DFT results

Calculations on C8H20N10Ni (P2_1/c) with DFT-HSE06 yield a computed electronic band gap of 4.6 eV.

Calculations on Sr4NiRe2O12 (R-3m) with DFT-HSE06 yield a computed electronic band gap of 3.1 eV.

With r²SCAN+rVV10, we obtain for NbAsPCl13 (Cmc2_1) a computed electronic band gap of 2.6 eV.

Calculations on FrGa3Cl8 (C2/m) with DFT-HSE06 yield a computed electronic band gap of 5.1 eV.

Calculations on La3InSi (Fmm2) with DFT-r2SCAN yield a computed electronic band gap of 0.0 eV.

Calculations on Cs2Ce2SnS6 (C2/m) with DFT-HSE06 yield a computed electronic band gap of 1.2 eV.

Calculations on W2MoTe2S4 (P3m1) with DFT-HSE06 yield a computed electronic band gap of 0.1 eV.

With DFT-r2SCAN, we obtain for Rb3K(TeO3)2 (P-3m1) a computed electronic band gap of 3.9 eV.

Calculations on BaAg4Cu3F12 (Im-3) with DFT-HSE06 yield a computed electronic band gap of 3.1 eV.

Calculations on SnNb2Te4 (P2_1/c) with DFT-HSE06 yield a computed electronic band gap of 0.1 eV.

With DFT-HSE06, we obtain for BaCaNiF7 (P2_1/c) a computed electronic band gap of 3.3 eV.

With DFT-r2SCAN, we obtain for La6IrAg5 (Cmmm) a computed electronic band gap of 0.0 eV.

With DFT-HSE06, we obtain for Ba3Ti2TaO9 (P-3m1) a computed electronic band gap of 0.0 eV.

Calculations on CoRhPt (I4mm) with DFT-HSE06 yield a computed electronic band gap of 0.0 eV.

Calculations on Sr6Sb2O11 (P1) with DFT-HSE06 yield a computed electronic band gap of 4.3 eV.

With DFT-HSE06, we obtain for Cs3Pu3SbS8 (R-3m) a computed electronic band gap of 0.0 eV.